Computed values

With TASK, we obtain for an S vacancy with added 2 F near the interface of amorphous HfO2 on monolayer WS2 (1.5 Å into the monolayer WS2 from interface 1) (remark: one site in one model; one charge is only metastable; a nearby site is lower; a lower state of another sort isn't counted; includes a wider rearrangement of the stack; the same calculation in HSE06 missed its lab check) a CTL (-2/-3) referenced to the VBM of single-layer WS2 of 2.52 eV.